DFT results

- RhCuAl2 (#123), Zn atom occupying an Al lattice site, 1 out of 16: WC (remark: doubtful: it includes the strain energy of another functional's geometry) ΔE_sub 0.41 eV
- defect chalcopyrite CdAl2Te4, Pb atom occupying an Al lattice site (site 2 of 2), 1 out of 10: PET-OMat-S+D3(BJ) (machine-learned potential) ΔE_sub 1.29 eV
- Cu3Sn (#194), Bi atom occupying a Sn lattice site, 1 out of 6: LDA (remark: doubtful: it includes the strain energy of another functional's geometry) ΔE_sub 1.00 eV
- Mg3O2Se (P-3m1), N substituting for O, 1 in 8: SevenNet-0 (machine-learned potential) ΔE_sub 2.90 eV